Computed values

## PtTl (space group P63/mmc), (20-21) surface
r2SCAN results
surface energy σ: 0.88 J/m2

## Sc16PtCu32Ga15 (space group Im-3m, No. 229)
r2SCAN results
formation energy per atom: -0.41 eV per atom

## Sc5Te4 (space group I4/m), (110) surface
RPBE results
RPBE molecular adsorption energy of CO2: -1.61 eV

## Nb3Se2 (space group I4/mmm)
rev-vdW-DF2 results
density: 7.45 g cm⁻³
formation energy with respect to competing phases: 23 meV atom⁻¹
density of states at the Fermi energy: 0.40 per eV per atom

## La11Ni4In9 (space group Cmmm, No. 65)
r2SCAN results
formation energy per atom: -0.58 eV per atom

## SrNdAlO4 (space group I4mm, No. 107)
HSE06 results
atomic volume: 12.3 Å³ per atom

## Ga2Hf5N3 (01-12) (space group R-3m, No. 166)
r2SCAN results
work function Φ: 3.43 eV

## Tm2Pd3In (space group P-3m1, No. 164)
r2SCAN results
formation energy per atom: -0.94 eV per atom